First-principles data

When RaCeCuS₃ (Cmcm) is calculated with r2SCAN+rVV10, the mean Bader charge (Ra) is 1.52 e, the mean Bader charge (Ce) is 1.83 e, the mean Bader charge (Cu) is 0.40 e and the mean Bader charge (S) is -1.25 e.